DFT results

## Bi₂Si₂O₇ [C2/m, #12], at 6 gigapascals
mBEEF results
theoretical lowest direct bandgap: 2.884 eV

## CdNa₃H₅ [I4/mcm, #140]
HISS results
theoretical lowest direct bandgap: 5.027 eV

## Ca3W2O9 [R-3m]
DFT-HSE06 results
theoretical lowest direct bandgap: 3.886 eV

## CdLiCsS₂ [I-4m2, #119]
RS-DDH results
theoretical lowest direct bandgap: 3.647 eV